compound & case & functional & remark & result \\
\hline
Ga$_{2}$O$_{3}$ in the amorphous state & Ga atom (bonded to 4 O at 1.86 to 1.88 Å), sample 1, generated by quenching, no defect introduced & LAK on r²SCAN geometries & such values missed their lab check; a learned potential made the glass & C_Q (e²qQ/h) of ⁷¹Ga 18.9 MHz \\
amorphous InGaZnO4 of low density (5.53 g/cm³) & Ga atom (bonded to 4 O; to 5 O without the defect; 3.02 Å from the defect) at interstitial H (charge -1; as a hydroxyl; nearest metals In at 2.5 Å, In at 2.7 Å, Ga at 2.9 Å, In at 3.0 Å and Ga at 3.0 Å) & r²SCAN & such values missed their lab check; a learned potential made the glass; it may ionize in a larger cell; metals trap two of the electrons, and in HSE06 such forms are almost never as stable as charge +1 & C_Q (e²qQ/h) of ⁷¹Ga 16.8 MHz; asymmetry η$_{Q}$ of the quadrupole coupling tensor 0.70 \\
amorphous indium gallium oxide with an atomic In:Ga ratio of 1:5 & Ga atom (bonded to 5 O at 1.83 to 2.04 Å), sample 1, generated by quenching, no defect introduced & HSE06 on r²SCAN geometries & such values missed their lab check; a learned potential made the glass & C_Q (e²qQ/h) of ⁷¹Ga -25.9 MHz \\
amorphous indium gallium zinc oxide with an atomic ratio of In:Ga:Zn = 1:3:2 & Ga atom (bonded to 4 O at 1.82 to 1.89 Å), sample 5, generated by quenching, no defect introduced & r²SCAN with semicore states & such values missed their lab check; a learned potential made the glass & C_Q (e²qQ/h) of ⁷¹Ga -14.6 MHz \\
amorphous Ga-Zn oxide (Ga:Zn = 5:1) & Ga atom (bonded to 5 O; 2.61 Å from the defect) at an O vacancy holding two H (charge 0; as two H on metals; the missing O was bonded to 2 Ga and 2 Zn; nearest metals Zn at 1.8 Å, Ga at 2.0 Å, Ga at 2.1 Å, Zn at 2.3 Å and Ga at 3.3 Å) & LAK on r²SCAN geometries & such values missed their lab check; a learned potential made the glass & C_Q (e²qQ/h) of ⁷¹Ga 23.6 MHz \\
amorphous In-Ga-Zn oxide (In:Ga:Zn = 1:4:1) & Ga atom (bonded to 4 O; 3.73 Å from the defect) at interstitial H (charge -1; as a hydroxyl; nearest metals Ga at 2.4 Å, Zn at 2.5 Å, Zn at 2.5 Å, Ga at 2.8 Å and In at 3.0 Å) & r²SCAN & such values missed their lab check; a learned potential made the glass; it may ionize in a larger cell; metals trap two of the electrons, and in HSE06 such forms are almost never as stable as charge +1; the sign means little, as η is near 1 & C_Q (e²qQ/h) of ⁷¹Ga 15.1 MHz; asymmetry η$_{Q}$ of the quadrupole coupling tensor 0.90 \\
amorphous Ga-Zn oxide (Ga:Zn = 1:5) & Ga atom (bonded to 4 O at 1.79 to 1.86 Å), defect-free, quenched sample 1 & LAK on r²SCAN geometries & such values missed their lab check; a learned potential made the glass & C_Q (e²qQ/h) of ⁷¹Ga -6.7 MHz \\
amorphous indium gallium zinc oxide with an atomic ratio of In:Ga:Zn = 1:2:1 & Ga atom (bonded to 4 O at 1.81 to 1.88 Å), sample 2, generated by quenching, no defect introduced & r²SCAN & such values missed their lab check; a learned potential made the glass & C_Q (e²qQ/h) of ⁷¹Ga 17.2 MHz; asymmetry η$_{Q}$ of the quadrupole coupling tensor 0.66 \\
amorphous indium gallium zinc oxide with an atomic ratio of In:Ga:Zn = 2:1:1 & Ga atom (bonded to 4 O; 2.76 Å from the defect) at an O vacancy (charge 0; the missing O was bonded to 2 Ga and 1 Zn; nearest metals Ga at 1.4 Å, Ga at 1.5 Å, Zn at 2.1 Å, Ga at 2.8 Å and Ga at 3.7 Å) & LAK on r²SCAN geometries & such values missed their lab check; a learned potential made the glass & C_Q (e²qQ/h) of ⁷¹Ga 15.5 MHz \\
amorphous In-Ga-Zn oxide (In:Ga:Zn = 3:1:2) & Ga atom (bonded to 4 O; 3.17 Å from the defect) at an O vacancy holding two H (charge 0; as two H on metals; the missing O was bonded to 2 In, 1 Ga and 1 Zn; nearest metals In at 2.1 Å, In at 2.1 Å, Ga at 2.3 Å, Zn at 2.8 Å and Ga at 3.3 Å) & HSE06 on r²SCAN geometries & such values missed their lab check; a learned potential made the glass; includes a lasting rearrangement of the glass & C_Q (e²qQ/h) of ⁷¹Ga -15.6 MHz \\
amorphous In-Ga-Zn oxide (In:Ga:Zn = 4:1:1) & Ga atom (bonded to 4 O at 1.81 to 1.89 Å), defect-free, quenched sample 2 & LAK on r²SCAN geometries & such values missed their lab check; a learned potential made the glass & C_Q (e²qQ/h) of ⁷¹Ga -12.9 MHz \\
amorphous indium gallium oxide with an atomic In:Ga ratio of 1:1 & Ga atom (bonded to 4 O at 1.82 to 1.92 Å), sample 3, generated by quenching, no defect introduced & r²SCAN & such values missed their lab check; a learned potential made the glass & C_Q (e²qQ/h) of ⁷¹Ga 23.8 MHz; asymmetry η$_{Q}$ of the quadrupole coupling tensor 0.15 \\
amorphous In-Ga oxide (In:Ga = 3:1) & Ga atom (bonded to 4 O at 1.84 to 1.93 Å), defect-free, quenched sample 3 & r²SCAN & such values missed their lab check; a learned potential made the glass & C_Q (e²qQ/h) of ⁷¹Ga -21.2 MHz; asymmetry η$_{Q}$ of the quadrupole coupling tensor 0.29 \\
amorphous In-Ga-Zn oxide (In:Ga:Zn = 2:3:1) & Ga atom (with a share of the trapped electrons; neighbours O at 1.86, 1.91 and 1.92 Å; nearest metal Ga at 2.40 Å; 3.16 Å from the defect) at interstitial H (charge -1; as a hydroxyl; nearest metals Zn at 2.5 Å, Ga at 2.5 Å, Ga at 2.6 Å, Ga at 2.8 Å and Ga at 3.2 Å) & LAK on r²SCAN geometries & such values missed their lab check; a learned potential made the glass; metals trap two of the electrons, and in HSE06 such forms are almost never as stable as charge +1 & C_Q (e²qQ/h) of ⁷¹Ga -27.6 MHz; asymmetry η$_{Q}$ of the quadrupole coupling tensor 0.16 \\
amorphous In-Ga oxide (In:Ga = 1:2) & Ga atom (bonded to 5 O at 1.85 to 2.02 Å), defect-free, quenched sample 1 & r²SCAN with semicore states & such values missed their lab check; a learned potential made the glass; the sign means little, as η is near 1 & C_Q (e²qQ/h) of ⁷¹Ga 11.5 MHz \\
amorphous indium gallium zinc oxide with an atomic ratio of In:Ga:Zn = 2:2:1 & Ga atom (bonded to 5 O; 3.34 Å from the defect) at interstitial H (charge -1; as H on metal; nearest metals In at 1.8 Å, In at 2.1 Å, Ga at 3.3 Å, Zn at 3.4 Å and In at 3.6 Å) & r²SCAN & such values missed their lab check; a learned potential made the glass; usually not the lowest form at this charge & C_Q (e²qQ/h) of ⁷¹Ga -15.9 MHz; asymmetry η$_{Q}$ of the quadrupole coupling tensor 0.40 \\
amorphous indium gallium zinc oxide with an atomic ratio of In:Ga:Zn = 10:1:1 & Ga atom (bonded to 4 O at 1.82 to 1.89 Å), sample 2, generated by quenching, no defect introduced & r²SCAN & such values missed their lab check; a learned potential made the glass & C_Q (e²qQ/h) of ⁷¹Ga 16.6 MHz; asymmetry η$_{Q}$ of the quadrupole coupling tensor 0.76 \\